{"formula": "LiRbSi2O5", "sg": "No. 4", "xc": "HSE06", "calculated band gap [eV]": 6.61}
{"formula": "Ni3TiSb2P6O24", "sg": "No. 146", "xc": "HSE06", "calculated band gap [eV]": 2.47}
{"formula": "SnRh3Ba2", "sg": "No. 166", "xc": "r2SCAN", "calculated band gap [eV]": 0.00}
{"formula": "BiCuPd14", "sg": "No. 38", "xc": "r2SCAN", "calculated band gap [eV]": 0.00}
{"formula": "rock-salt ScN", "sg": "Fm-3m", "experiment": "band gap 0.9 eV", "xc": "HSE06", "calculated band gap [eV]": 0.92}
{"formula": "MoCrLaO6", "sg": "No. 163", "xc": "HSE06", "calculated band gap [eV]": 2.68}
{"formula": "IrCrV2N", "sg": "No. 123", "xc": "r2SCAN", "calculated band gap [eV]": 0.00}
{"formula": "PtNi2", "sg": "No. 141", "xc": "HSE06", "calculated band gap [eV]": 0.00}
{"formula": "CsScF4", "sg": "Pmmn", "xc": "HSE06", "calculated band gap [eV]": 8.59}
{"formula": "C14H14AgN5O2", "sg": "P2/c", "xc": "HSE06", "calculated band gap [eV]": 2.55}
{"formula": "NpAgCsS3", "sg": "No. 63", "xc": "HSE06", "calculated band gap [eV]": 2.02}
{"formula": "Hg(HF)2(AsF6)2", "sg": "P-1", "xc": "HSE06", "calculated band gap [eV]": 6.02}
{"formula": "Al4Ni13Sb2Si2O28", "sg": "No. 12", "xc": "r²SCAN+U", "calculated band gap [eV]": 2.67}
{"formula": "Tl2RbIF2", "sg": "No. 11", "xc": "HSE06", "calculated band gap [eV]": 3.58}
{"formula": "CuTmPr2S5", "sg": "No. 36", "xc": "HSE06", "remark": "4f levels left out", "calculated band gap [eV]": 0.95}
{"formula": "InHf2N", "sg": "No. 166", "xc": "r2SCAN", "calculated band gap [eV]": 0.00}
{"formula": "BiLi2SbSe4", "sg": "No. 10", "xc": "HSE06", "calculated band gap [eV]": 1.27}
{"formula": "WRb2Br6", "sg": "No. 12", "xc": "HSE06", "calculated band gap [eV]": 1.18}
{"formula": "PdC10N2H10Cl2", "sg": "No. 2", "xc": "HSE06", "calculated band gap [eV]": 4.09}
{"formula": "Y6Ca13F43", "sg": "No. 146", "xc": "HSE06", "calculated band gap [eV]": 1.53}
{"formula": "NaTl2SbCl6", "sg": "P21/c", "xc": "r²SCAN+rVV10", "calculated band gap [eV]": 3.41}
{"formula": "NiRb2S2", "sg": "No. 71", "xc": "HSE06", "calculated band gap [eV]": 2.64}
{"formula": "IrAuTe2", "sg": "No. 166", "xc": "HSE06", "calculated band gap [eV]": 0.73}
{"formula": "Ti2Er2O7 pyrochlore", "xc": "HSE06", "remark": "4f levels left out", "calculated band gap [eV]": 4.48}
{"formula": "C36H42Cr", "sg": "No. 5", "xc": "r²SCAN+rVV10", "calculated band gap [eV]": 2.29}
{"formula": "Pu2CaBr6", "sg": "No. 12", "xc": "HSE06", "calculated band gap [eV]": 1.22}
{"formula": "C10H10Br4", "sg": "No. 14", "xc": "HSE06", "calculated band gap [eV]": 3.81}
{"formula": "Cs2As2H5", "sg": "Cc", "xc": "HSE06", "calculated band gap [eV]": 0.00}
{"formula": "Mg16Al12Ge", "sg": "R3m", "xc": "r2SCAN", "calculated band gap [eV]": 0.00}
{"formula": "PmAgNa2Br6", "sg": "No. 146", "xc": "r²SCAN+rVV10", "remark": "4f levels left out", "calculated band gap [eV]": 3.59}
{"formula": "PtCo", "sg": "No. 63", "experiment": "PtCo (P4/mmm): band gap 0 eV (metallic, no gap)", "xc": "r2SCAN", "calculated band gap [eV]": 0.00}
{"formula": "La4SiTe2Se", "sg": "No. 10", "xc": "HSE06", "calculated band gap [eV]": 0.00}